ωB97M-V//ωB97X-D3(BJ) run on gaseous Ru(cod)(CO)2, name: dicarbonyl(1,5-cyclooctadiene)ruthenium finished: energy change of the cation on relaxation from the neutral geometry = -1.15 eV, E(anion//anion) − E(anion//neutral) = -0.23 eV
rev-vdW-DF2 run on the reaction TaHBr4* + H* → TaBr4* + H2* on Al-terminated Al3Ta(110) (remark: this method puts whole depositions too far uphill) finished: ΔE of reaction with adsorbates at infinite separation = -0.16 eV
RPBE ΔSCF on r2SCAN+rVV10 geometries run on Ir(111)-(2×2) with 0.25 ML of O in fcc sites, C atom (in C6H5CoO; bonded to H, 2 C and Co; one of 5 alike) of reacted CoCp(CO)2 (split into C6H5CoO (on Ir) and CO (on Ir)), adsorbed at a surface density of 0.98 × 10¹⁴ per cm² (remark: its lab check passed, but had no case like this; other products may be lower) finished: Fermi-referenced C 1s XPS binding energy calibrated to a single measured peak = 284.24 eV
rev-vdW-DF2 run on WCl6 on Si-terminated tetragonal WSi2(112) with 18.5 preadsorbed W atoms per nm², in-plane cell area 1.24 nm² (remark: this method missed its lab check on clean surfaces; an adsorbed state may be short-lived; it may split as it lands; the layer is metastable) finished: ΔE_ads (negative for stable adsorption) = -5.53 eV
r²SCAN run on Si (silicon) [Fd-3m], ordered alloy formed by replacing 1 out of every 16 Si atoms with O, uncharged Imm2 Si15O, stretched in the [111] direction, transverse and shear stresses relaxed (remark: the cell distorts with no load, and only one orientation of that was followed) finished: volume strain ε_V in tension at ε = 1% = 0.7 %, volume strain ε_V in tension at ε = 2.5% = 1.7 %, volume strain ε_V in tension at ε = 5% = 3.4 %, volume strain ε_V in tension at ε = 7.5% = 5.2 %, volume strain ε_V in tension at ε = 10% = 7.1 %, volume strain ε_V in tension at ε = 12.5% = 9.1 %
DD-PBE0 on HSE06 geometries run on InGaZnO4 (IGZO) [P2/m], Li incorporated on the Zn sublattice next to Si incorporated on the Ga sublattice (LiZn–SiGa), Ga/Zn row ordering, +1 charge state, spin-1/2, near-C1 symmetry finished: sum of Ga atomic spin populations = -0.01 electrons, sum of In atomic spin populations = 0.00 electrons, sum of Li atomic spin populations = -0.01 electrons, sum of O atomic spin populations = 1.02 electrons, sum of Si atomic spin populations = 0.00 electrons, sum of Zn atomic spin populations = 0.00 electrons
rev-vdW-DF2//r2SCAN+rVV10 run on Si0.5Ge0.5(001)-(2×1) with H background coverage around the reaction site, fully strained to Si (−2.0%), reaction SiH2Cl2(g) → SiH2Cl* + Cl* (dissociative adsorption; SiH2Cl goes to the Ge atom and Cl to the Si atom) at the two atoms of one dimer (bare Si and bare Ge), A = 2.36 nm² per surface cell (remark: not checked against measurements; one random arrangement of the alloy) finished: binding energy before reaction (negative if bound) = -0.37 eV, E(product) − E(separated reactants) = -1.79 eV
r²SCAN run on lutetium-doped wurtzite AlN (8.33% of cation sites), (0001) film, ε_xx = ε_yy = 0%, single SQS cell (Al44Lu4N48), single ferroelectric domain (remark: the same calculation in r2SCAN+rVV10 missed its lab check) finished: out-of-plane d33,f of a substrate-clamped film = 5.01 pm/V
r²SCAN run on gallium-doped wurtzite Al0.67Sc0.33N (50% of cation sites), σ = 0, monodomain, single SQS configuration, Ga24Sc16Al8N48 (remark: not checked against measurements) finished: piezoelectric constant e33 = 1.78 C m⁻², piezoelectric constant e31 = -0.56 C m⁻², piezoelectric constant e15 = -0.24 C m⁻², substrate-clamped piezoelectric coefficient (e31,f) = -1.50 C m⁻²
PBE0-D3(BJ)//ωB97X-D3(BJ) run on gas-phase dissociative ionization e⁻ + Te(OH)(OiPr) → Te(OH) + OiPr⁺ (rearranged) + 2 e⁻ (remark: not checked against measurements) finished: thermochemical reaction threshold ΔE(0 K) = 7.97 eV
transition-state theory on HSE06-D3(BJ)//r2SCAN+rVV10 (no better than guessing on published processes) run on amorphous Si3N4 with 4.3 NH2 and 4.3 NH per nm² versus amorphous SiO2 with 4.1 OH per nm², initial uptake of RuO4 with no inhibitor, precursor at 10 Pa (remark: r2SCAN+rVV10 missed its lab check on sticking probabilities; first steps on ideal surfaces, not a film's selectivity; one patch of a glass that a learned potential made; the limits are for a further step that takes 1 s or no time; the slab has a lower form; this approach missed its lab check on selectivity) finished: log₁₀ of uptake rate on Si3N4 over SiO2 (lower limit, 150 °C) = 1.1, log₁₀ of uptake rate on Si3N4 over SiO2 (lower limit, 250 °C) = 0.9, log₁₀ of uptake rate on Si3N4 over SiO2 (lower limit, 350 °C) = 0.8, upper limit of the base-10 logarithm of the uptake rate on Si3N4 relative to SiO2 at 150 °C = 12.8, upper limit of the base-10 logarithm of the uptake rate on Si3N4 relative to SiO2 at 250 °C = 12.6, upper limit of the base-10 logarithm of the uptake rate on Si3N4 relative to SiO2 at 350 °C = 12.6
B2GP-PLYP-D3(BJ)//ωB97X-D3(BJ) run on gas-phase ion-pair formation e⁻ + AsHPh → AsPh⁺ + H⁻ + e⁻ (remark: not checked against measurements) finished: thermochemical reaction threshold ΔE(0 K) = 9.92 eV